- rhombohedral TaZrGe₂ (R3̄m): PET-OMat-S (machine-learned potential) c44 96.16 GPa, Poisson's ratio from the Hill-averaged bulk and shear moduli 0.350, polycrystalline longitudinal elastic wave velocity v_l 4.539 km/s, polycrystalline shear wave velocity 2.180 km/s, Θ_D (elastic) 272.0 K
- orthorhombic CdSrNa₂Sb₂ (Pmc2₁): GGA-PBE (remark: doubtful: the gap is so narrow that the bands may be inverted) m_h* (harmonic average over directions) 0.128 m₀